Calculated properties

## USnO (P4/nmm)
HSE06+D3 results
remark: the magnetic order is undecided
magnetic moment: 0.9 μ_B/atom

## TaReSi (Pnma)
r²SCAN results
magnetic moment: 0.0 μ_B/atom

## GeSe2 (P4_2/nmc)
r2SCAN+rVV10 results
magnetic moment: 0.0 μ_B/atom

## La3Bi2S (P-3m1)
r²SCAN results
magnetic moment: 0.0 μ_B/atom

## HfNiRh2 (P4/mmm)
r²SCAN results
magnetic moment: 0.2 μ_B/atom

## Cu8Mg4Ge4PTe15 (Cm)
HSEsol results
magnetic moment: 0.0 μ_B/atom

## Tl3GdI6 (P2_1/c)
r²SCAN results
remark: the magnetic order is undecided
magnetic moment: 0.7 μ_B/atom

## Ti6CN2 (C2/m)
r²SCAN results
magnetic moment: 0.0 μ_B/atom

## NbP (P-6m2)
r2SCAN+rVV10 results
magnetic moment: 0.0 μ_B/atom

## LaPd4P2 (P4_2/mnm)
r²SCAN results
magnetic moment: 0.0 μ_B/atom

## Ba3Cr2S6 (R-3c)
r²SCAN results
magnetic moment: 0.0 μ_B/atom

## Sc2BC2 (I4/mmm)
GGA-PBEsol results
magnetic moment: 0.0 μ_B/atom

## Sc4Al3C6 (P6_3/mmc)
r²SCAN results
remark: the magnetic order is undecided
magnetic moment: 0.0 μ_B/atom

## Mn2TeO6 (P4_2/mnm)
r²SCAN results
magnetic moment: 0.0 μ_B/atom

## Zr3Te2S4 (P-3m1)
r²SCAN results
magnetic moment: 0.0 μ_B/atom

## Ba5SrO6 (C2/m)
r²SCAN results
magnetic moment: 0.0 μ_B/atom

## In2BiAs (I-42d)
HSE06+D3 results
magnetic moment: 0.0 μ_B/atom

## Y12Bi3NbO28 (C2/m)
r2SCANh results
magnetic moment: 0.0 μ_B/atom

## Zn3TeS2 (Cmc21)
r2SCAN+rVV10 results
magnetic moment: 0.0 μ_B/atom

## TlSc4S3 (P6_3/mmc)
r²SCAN results
magnetic moment: 0.0 μ_B/atom

## ZnBeSi2N4 (I-4)
optB86b-vdW results
magnetic moment: 0.0 μ_B/atom

## TlAg7Ga8O16 (P1)
r2SCANh results
magnetic moment: 0.0 μ_B/atom

## Rb3Br2Cl (P-3m1)
r2SCAN+rVV10 results
magnetic moment: 0.0 μ_B/atom

## HfVGe (P4/nmm)
GGA-PBEsol results
magnetic moment: 0.0 μ_B/atom

## colquiriite-type LiSrAlF6
r²SCAN results
magnetic moment: 0.0 μ_B/atom

## LuGa3(NO2)4(NO3)16 (I-4)
HSE06+D3 results
magnetic moment: 0.0 μ_B/atom

## NaLuS2 (R-3m)
r2SCAN+rVV10 results
magnetic moment: 0.0 μ_B/atom

## α-MnO2
HSE results
magnetic moment: 0.0 μ_B/atom

## Sn8Ge(SCN)7NSF8 (Cm)
HSE06+D3 results
magnetic moment: 0.0 μ_B/atom

## Hg8Zn3NiTe12 (P1)
r2SCAN+rVV10 results
magnetic moment: 0.0 μ_B/atom

## CaAl2Sb2O7 (R32)
HSE results
magnetic moment: 0.0 μ_B/atom

## SrMg9Ga3 (C2/m)
r²SCAN results
magnetic moment: 0.0 μ_B/atom